TaPd6Au5 (#65)
functional: r2SCAN
Fermi-level density of states: 0.28 per eV per atom

Sr2Ag3Zn (#69)
functional: r2SCAN
Fermi-level density of states: 0.50 per eV per atom

Hf3NiAl2N (#227)
functional: r2SCAN
Fermi-level density of states: 0.23 per eV per atom

Hf2Pt9Bi (#123)
functional: r2SCAN
Fermi-level density of states: 0.29 per eV per atom

Zr5Sb3As (P63/mcm)
functional: r2SCAN
Fermi-level density of states: 0.64 per eV per atom

Ba8IrAg2Au (#10)
functional: r2SCAN
Fermi-level density of states: 0.68 per eV per atom

V11CrB8 (#10)
functional: r2SCAN
Fermi-level density of states: 0.24 per eV per atom

MnPtGe (#62)
functional: r2SCAN
Fermi-level density of states: 0.29 per eV per atom